First-principles data

HSE03 gives Ti3Pd5 (P4/mmm) (-1.2% uniaxial strain along [100]) a mean atomic volume of 15 Å³/atom.